DFT results

[DFT-HSE06] Pd3 Pt1 [P-6m2], (11-20) surface plane, thickness t = 5.5 Å: theoretical energy band gap = 0.0 eV
[DFT-r2SCAN] Co1 Fe1 Ni4 S8 [I-4m2]: cell parameter a = 6.599 Å, c lattice constant = 9.320 Å
[DD-PBE0] ScAsO3 [R3m], neutral Ne interstitial, 35-atom cell: theoretical widest band gap in the vicinity of the Fermi level = 6.374 eV, theoretical gap between the highest occupied and lowest unoccupied levels = 6.374 eV
[DFT-PBEsol] Cs2 Hg2 K1 Rb1 Te2 [P4_222]: hole conductivity effective mass (directional harmonic mean) = 0.650 mₑ, ΔH_mix relative to CsRbHgTe (P4222) and CsKHgTe (P4222) = 6.988 meV per atom
[DFT-HSE06] Ca3 In1 Pt8 [Cm], sodium on the calcium site (next to 4 Ca and 12 Pt), 1/9 substitution: substitution energy = 1.4 eV
[DFT-HSE06] F6 Mn2 Sr1 [P-31m], (10-11) surface plane, thickness t = 10.5 Å (remark: doubtful: the result may have an error that comes from the set-up or the analysis): largest on-site spin moment = 4.452 μB
[PET-OMAD-S (machine-learned potential)] Ge3 Nb4 Ti1 [I4/mcm]: E_form = -0.6 eV atom⁻¹
[DFT-PBEsol] Pb2 Se3 Tl2 [C2/m]: E_form = -0.4 eV atom⁻¹